{"formula": "BiSbTe3", "case": "Sn-for-Bi substitution in a sheet, 1 in 4", "xc": "DFT (PBE)", "vacuum work function [eV]": 5.00}
{"formula": "tetragonal ZrNbCN(110)", "sg": "P4/mmm, #123", "case": "9.0 Å film", "xc": "DFT (PBE)", "vacuum work function [eV]": 2.95}